Simulation summary

compound & symmetry & case & method & nearest-neighbor distance averaged over all atoms [Å] & film thickness (nucleus to nucleus) [Å] & shortest interatomic distance [Å] \\
\hline
Cd2BeMgTe4(010) & Cm, No. 8 & 11.0 Å thick & HSE06 & 2.606 & 9.627 & 2.381 \\
AgErTe2(001) & P-421m, No. 113 & 9.4 Å thick & PBEsol & 2.880 & 7.556 & 2.841 \\
WMo2AlN4 & P3m1 & (11-20) surface, 4.4 Å film & r2SCAN & 1.936 & 3.536 & 1.818 \\
Ti2WO6(10-10) & P-31m, No. 162 & 12.9 Å thick & r2SCAN & 1.933 & 11.36 & 1.874 \\
CdF2 (cadmium fluoride) & P42/mnm, No. 136 & (110)-oriented surface, 10.8 Å thick & HSE06 & 2.192 & 9.928 & 2.141 \\
LuB2C & Pbam & (100) surface, 13.3 Å film & r2SCAN & 1.803 & 12.35 & 1.508 \\
Ga2InZnBa(100) & Imm2, No. 44 & 11.3 Å thick & r2SCAN & 2.831 & 9.573 & 2.602 \\
Zn4Pd5Pt4(110) & I4/m, No. 87 & 13.7 Å thick & r2SCAN & 2.592 & 12.78 & 2.491 \\